Q: What does transition-state theory on rev-vdW-DF2//r2SCAN+rVV10 give for the reaction TiCl4 → TiCl3* + Cl* at a full inhibitor layer of acetylacetone (enol) (bound by Hacac → C5H7O2* + ½ H2; 3.4 per nm²), less one molecule per cell, on clean TiN(100) (cell footprint 1.78 nm², gas pressure set to 10 Pa) (remark: not checked against measurements; from a constrained structure, not a true saddle; the adsorbed precursor is ionized, so this holds only at about one per cell; the rate leaves out the wait in a deeper state, so may be far too fast; the top may be a constrained point on the way into the layer; with estimated vibrations)?
A: The Arrhenius parameter Ea for the rate constant from the adsorbed state at 250 °C is 0.27 eV and the log10 of the rate constant from the adsorbed state in s⁻¹ at 250 °C is 8.9.

Q: What does transition-state theory on optB88-vdW//r2SCAN+rVV10 give for the reaction MoCl5 → MoCl4* + Cl* at a full inhibitor layer of butyltrihydroxysilane (bound by Si(nBu)(OH)3 → SiC4H11O3* + ½ H2; 5.2 per nm²), less one molecule per cell, on bare Mo(110) slab (cell footprint 1.54 nm², gas pressure set to 10 Pa) (remark: not checked against measurements; each molecule is taken to wait as the bound ion; from a constrained structure, not a true saddle; the adsorbed precursor is ionized, so this holds only at about one per cell; the reference layer relaxed to a lower form; the top is only an upper limit; the top may be a constrained point on the way into the layer; with estimated vibrations)?
A: The Arrhenius parameter Ea for the rate constant from the adsorbed state at 400 °C is 1.52 eV, the log10 of the rate constant from the adsorbed state in s⁻¹ at 400 °C is 0.6 and the base-10 logarithm of the per-site forward rate in s⁻¹ at 400 °C, assuming no reverse reaction is -0.3.

Task: estimate the transition-state theory on rev-vdW-DF2//r2SCAN+rVV10 result for the reaction MoCl5 → MoCl4* + Cl* at a full inhibitor layer of 1,2-ethanedithiol (bound by ethanedithiol → C2H5S2* + ½ H2; 3.4 per nm²), less one molecule per cell, on bare W(110) slab (cell footprint 1.48 nm², gas pressure set to 10 Pa) (remark: not checked against measurements; an unconfirmed saddle; other bonds change too; the inhibitors move aside, over an unknown barrier; with estimated vibrations).
Answer: Arrhenius parameter Ea for the rate constant from the adsorbed state at 400 °C 0.19 eV, log10 of the rate constant from the adsorbed state in s⁻¹ at 400 °C 11.8, log10 of the back-reaction rate constant in s⁻¹ at 400 °C 8.7 and base-10 logarithm of the per-site forward rate in s⁻¹ at 400 °C, assuming no reverse reaction 4.1

Q: What does transition-state theory on HSE06-D3(BJ)//r2SCAN+rVV10 give for the reaction [C10H22Si]H* + RuO4 → [C10H22Si]ORuO2(OH)* at a full inhibitor layer of (dimethylamino)dimethyl(octyl)silane (bound by SiMe2(nOct)(NMe2) + H* → SiC10H23* + C2H7N; 2.8 per nm²) on amorphous SiO2 surface bearing 4.1 OH groups per nm² (cell footprint 1.45 nm², gas pressure set to 10 Pa) (remark: not checked against measurements; its electronic state is in doubt; one patch of a glass that a learned potential made; the reference layer relaxed to a lower form; the slab has a lower form; with estimated vibrations)?
A: The Arrhenius parameter Ea for the rate constant from the adsorbed state at 250 °C is 0.95 eV, the log10 of the rate constant from the adsorbed state in s⁻¹ at 250 °C is 3.2, the log10 of the back-reaction rate constant in s⁻¹ at 250 °C is -9.1 and the base-10 logarithm of the reactive sticking coefficient, 250 °C is -7.2.